Crystal	Symmetry	Case	Method	Remark	Axial ¹⁰⁷Ag hyperfine coupling b (A∥ = a + 2b) [MHz]
C	Fd-3m	Ag on C's site, charge -1, spin 1, about C3v symmetry, nucleus: Ag with 12 C at 1.89 to 2.57 Å, part of the defect and with the most spin	HSE06	transition-metal guests' couplings missed their lab check; the orbital term is left out, and may be large	18.7
tetragonal SrTiO3	I4/mcm	Ag on Ti's site, charge -1, spin 1, about C1 symmetry, nucleus: Ag with 6 O at 2.07 to 2.09 Å, part of the defect and with the most spin	PBEsol on HSE06 geometries	transition-metal guests' couplings missed their lab check; some of the distortion may be the host's own; the orbital term is left out, and may be large	0.30